Simulation summary

At the r2SCAN+rVV10 level, a free-standing (001) film of 6 cation layers cut from polar orthorhombic (Pca21) ZrO2 (polar axis c, with 2 × (OH⁻ added on the positive face and H⁺ added on the negative face) per 27 Å² cell, faces named by its polarization as cut) (remark: not checked against measurements; the film left that phase as it relaxed, and what it became depends on the search) shows an average bond length of 2-fold coordinated O at the negative polar surface of 2.00 Å, an average Bader charge of O bonded to 2 cations at the negative polar face of -1.24 e, an average bond length of 3-fold coordinated O at the negative polar surface of 2.13 Å, an average Bader charge of O bonded to 3 cations at the negative polar face of -1.33 e, an average cation–OH bond length for 2-fold coordinated OH on the negative polar surface of 2.18 Å and an average Bader charge of OH coordinated to 2 cations on the negatively polarized surface of -0.69 e.